Calculations on a ferroelectric o-phase (Pca21) Hf0.5Zr0.5O2 (111) layer between two grounded Ru (0001) contacts (6 cation planes thick, ordered alloy, hcp Ru strained to fit the film, abrupt single-domain model, polarization counted from cubic fluorite, with 1/2 O added and 1/2 H added for each outermost cation at its top interface, polarized away from the top interface, at the interface that the polarization points away from) with r²SCAN+rVV10 (remark: not checked against measurements) yield an areal density of O-H bonds of 2.2 per nm², a shortest length of O-H bonds of 0.99 Å and a mean length of O-H bonds of 0.99 Å.